DFT results

| Formula | Space group | System | Method | Surface formation energy [J m⁻²] |
|---|---|---|---|---|
| Nb₃W₂Mo₄(112̄0) surface | P3̄m1, no. 164 | - | r2SCAN | 2.96 |
| Hf₄NiAs(321) surface | I422, no. 97 | no spin | r2SCAN | 2.07 |